Computed values

When an O atom (bonded to 2 In and 1 Ga; 3.83 Å from the defect) at interstitial H (charge +1; as a hydroxyl; nearest metals Ga at 2.3 Å, Zn at 2.6 Å, Zn at 2.7 Å, Ga at 2.9 Å and In at 3.1 Å) in InGaZnO₄ in a low-density amorphous state at 5.53 g/cm³ is calculated with r2SCAN (remark: not checked against measurements; a learned potential made the glass; without the cell's charged background, about 0.2 eV higher per unit of positive charge; with the core hole its sign may differ), the initial-state O 1s binding-energy shift (relative to its element's mean in the defect-free film) is -0.35 eV and the initial-state O 1s binding-energy shift (relative to the same atom without the defect) is 0.06 eV.